Crystal  Space group  Case  Method  Wire-grid extinction ratio at 193 nm [dB]  Wire-grid transmittance at 193 nm [%]
orthorhombic barium palladium oxide (Ba₂PdO₃)  No. 71  gap: HSE06, wavelength: 193, period: 100, width: 30, height: 150  Meep, on r²SCAN with the gap of HSE06  41.4  28